DFT results

| Crystal | Case | Method | Remark | Dopant scattering potential for electrons (rms matrix element times cell volume, between states 1.18 Å⁻¹ apart and 0.00 eV from the band edge) [eV Å³] |
|---|---|---|---|---|
| 4H-SiC (P63mc) with As on 2.08% of the Si sites (1.0×10²¹ cm⁻³) | periodic array of neutral dopants, site beside 4 C (quasi-cubic), at the undoped r2SCAN lattice, site symmetry 3m, no spin-orbit coupling | r²SCAN | not checked against measurements; another form is close in energy, and other methods may prefer it | 19 |